Computed values

## alpha-quartz SiO$_{2}$ in No. 154, phosphorus dopant on a silicon site complexed with an oxygen self-interstitial, charge 0, spin 1/2, about C2 symmetry, nucleus: Si with 4 O at 1.61 to 1.62 Å, 3.26 Å from the atom with the most spin, mean of 2 alike
DD-PBE0 on HSE06 geometries results
Voronoi spin population of the atom: 0.000 electrons

## SiCl on the mixed cobalt/silicon-terminated CoSi (100) surface
rev-vdW-DF2 results
remark: this method missed its lab check
formation energy taking SiH$_{4}$(g), HCl(g) and H$_{2}$(g) as reference states: -1.51 eV

## Si$_{2}$N$_{2}$O in No. 36, fluorine dopant on an oxygen site complexed with an oxygen-on-nitrogen antisite, minimum-energy configuration at every charge state
DD-r²SCAN results
remark: not checked against measurements
lowest eigenvalue of the elastic dipole tensor in charge state 0 (positive for lattice expansion): -12.6 eV
intermediate eigenvalue of the elastic dipole tensor in charge state 0 (positive for lattice expansion): -6.1 eV
largest principal value of the elastic dipole tensor in charge state 0 (positive for lattice expansion): 6.8 eV

## nitrogen substituting for oxygen in amorphous indium gallium oxide with In:Ga = 1:5, charge -1, as a nitride ion, with N bonded to Ga at 1.80 Å, Ga at 1.88 Å, Ga at 1.89 Å
r²SCAN results
remark: a learned potential made the glass
ω$_{max}$ of the defect (harmonic, host fixed): 890 cm⁻¹
Bader partial charge on that nitrogen: -1.63 e